Task: estimate the GW (G0W0@r2SCAN) result for Bi4Rh3CoS4 (R3).
Answer: calculated energy gap 0.87 eV

Task: estimate the mBEEF result for Fe3MnHf2 (R-3m).
Answer: calculated energy gap 0.00 eV

Q: What does DFT (r2SCAN) give for AlAu (P2_1/m) (under uniaxial strain of +1% in the [001] direction)?
A: The calculated energy gap is 0.00 eV.
As measured, unstrained AlAu (monoclinic B31, P21/m) has a band gap of 0 eV (metallic, no gap).

Q: What does PBE0 give for GeI3 (R-3) (at 8 GPa)?
A: The calculated energy gap is 2.72 eV.

Task: estimate the hybrid DFT (HSE06) result for HgNiLa2O6 (R-3).
Answer: calculated energy gap 1.75 eV

Q: What does SCAN give for Cs2PbZn2S4 (C2/m)?
A: The calculated energy gap is 1.82 eV.

Q: What does HSE12 give for Li2GeTe3 (P1)?
A: The calculated energy gap is 1.23 eV.

Q: What does hybrid DFT (HSE06) give for ScLiO2 (R-3m)?
A: The calculated energy gap is 5.34 eV.

Task: estimate the HSE06+D3(BJ) result for SiS (Cmc21) (+1.5% uniaxial strain along [100]) (remark: doubtful: the cells may differ in a second way, such as a distortion that only some of them made, so their differences needn't come from the stated change).
Answer: calculated energy gap 0.63 eV

Task: estimate the hybrid DFT (HSE06) result for NbHf2Sb (Ama2).
Answer: calculated energy gap 0.00 eV

Task: estimate the optB88-vdW result for W3NbSe7Te (P3m1).
Answer: calculated energy gap 0.00 eV

Q: What does hybrid DFT (HSE06) give for Ga4AlInN6 (Cmmm) (+1.6% uniaxial strain along [001])?
A: The calculated energy gap is 1.39 eV.

Q: What does TM give for AgHg2GaSe2S2 (P1) (on the lattice of AgHg2InSe2S2) (remark: doubtful: the gap is so narrow that the bands may be crossed or inverted)?
A: The calculated energy gap is 0.03 eV.

Q: What does HISS give for Sr3PbH2 (Cmcm) (on the lattice of Ca3PbH2)?
A: The calculated energy gap is 0.74 eV.

Q: What does hybrid DFT (HSE06) give for Cr3Pb2As2O2 (I-4m2) (biaxially strained by -3% in the (001) plane, cell otherwise fixed)?
A: The calculated energy gap is 0.00 eV.

Q: What does DFT (LDA) give for PtB (R-3m)?
A: The calculated energy gap is 0.00 eV.

Task: estimate the HSE12 result for MnN (I4/mmm) (biaxially strained by +2% in the (001) plane, cell otherwise fixed).
Answer: calculated energy gap 0.00 eV

Q: What does WC give for CuNa2PS4 (I-42m)?
A: The calculated energy gap is 1.32 eV.

Q: What does hybrid DFT (HSE06) give for SrCaZrVO6 (F-43m)?
A: The calculated energy gap is 0.00 eV.

Q: What does hybrid DFT (HSE06) give for CaHgSn (P63/mmc) (remark: doubtful: it relaxed to a cell whose proportions differ from the given one's by over 8%)?
A: The calculated energy gap is 0.00 eV.

Task: estimate the r2SCAN+SOC result for GdSH (P4/nmm) (at 2 GPa).
Answer: calculated energy gap 0.00 eV

Task: estimate the LC-ωPBE result for CoBaNaH6 (F-43m) (sheared by +3.38% between the [110] and [001] axes).
Answer: calculated energy gap 9.66 eV

Task: estimate the DFT-PBEsol result for beta-MoSi2 (P6222) (remark: doubtful: the gap is so narrow that the bands may be crossed or inverted).
Answer: calculated energy gap 0.03 eV

Q: What does hybrid DFT (HSE06) give for BaCu2Se4 (I41/a)?
A: The calculated energy gap is 0.00 eV.